DFT results

compound & space group & case & theory & remark & result \\
\hline
Ir atom inserted into amorphous CaMgSi$_{2}$O$_{6}$ & - & for q = +1, averaged over cells with only the lowest-energy site of each counted & DFT (r2SCAN) & a learned potential made the glass & Bader partial charge of iridium 0.40 e; total magnetic moment 0.0 μB \\
bare Ir(111) surface & - & surface Ir atom (bonded to 9 Ir, and to Ti of the adsorbate; 0.1 Å above the adsorbate-free surface's top heavy atom) beside the adsorbed product of the step TiCl4 → TiCl3* + Cl*, θ = 0.98 nm⁻² & r2SCAN on r2SCAN+rVV10 geometries & the product may have lower forms & Bader charge on Ir in the ground state -0.38 e; atoms-in-molecules (AIM) charge on Ir with the core vacancy present and its charge counted -0.50 e \\
copper dialuminide (CuAl$_{2}$) & I4/mcm & vacancy-assisted iridium migration, starting from an Ir_Al–V_Al pair, whose minimum-energy arrangement puts Ir on the Cu sublattice & DFT (r2SCAN) & - & Bader charge on Ir in the most stable configuration -3.57 e; m_Ir, lowest-energy state 0 μB; ΔV$_{rel}$ (ground state) -3.4 Å^3; shortest Ir-Cu distance in the lowest-energy state 2.46 Å; shortest Ir-Al distance in the lowest-energy state 2.49 Å \\
an extra Ir atom in amorphous ZrSiO4 & - & charge 0, mean over cells & DFT (r2SCAN) & a learned potential made the glass & q$_{Bader}$(Ir) at the migration saddle 0.19 e; net spin moment at the transition state of migration 1 μB; first-neighbor distance of Ir at the saddle point for migration 2.06 Å; strain energy of the glass at the transition state of migration 1.01 eV \\
Ir atom inserted into amorphous SrTiO$_{3}$ & - & for q = -1, averaged over cells with only the lowest-energy site of each counted & DFT (r2SCAN) & a learned potential made the glass & Bader partial charge of iridium -0.46 e; total magnetic moment 0.0 μB \\
TiSi2 & Cmcm & Ir migration by the vacancy mechanism, on Ti's site, paired with a vacancy of Ti, axes a < c < b & DFT (r2SCAN) & - & QTAIM (Bader) net atomic charge of Ir at the saddle point -2.23 e; local magnetic moment on Ir in the transition state 0 μB; relaxation volume ΔV$_{rel}$ at the transition state 15.3 Å^3; nearest iridium-silicon distance at the transition state 2.25 Å; nearest iridium-titanium distance at the transition state 2.88 Å \\
elemental ruthenium (Ru) & Fm$\bar{3}$m & Ir on Ru's site at the coherent twin boundary on (111) & DFT (r2SCAN) & - & Q$_{Bader}$(Ir), site nearest the fault plane -0.42 e; nearest-neighbour distance of Ir at the site closest to the fault plane 2.657 Å; QTAIM charge of Ir at a site remote from the fault -0.43 e; distance between Ir and its closest neighboring atom, far from the fault 2.689 Å; relaxation volume far from the fault 0.6 Å^3 \\
niobium diboride (NbB$_{2}$) & P6/mmm & substitutional iridium impurity at the boron site ($\mathrm{Ir_{B}}$) & DFT (r2SCAN) & - & partial charge on iridium from Bader analysis -1.64 e; local magnetic moment on Ir 0 μB; relaxation volume ΔV$_{rel}$ 15.7 Å^3; minimum Ir-B distance 1.99 Å \\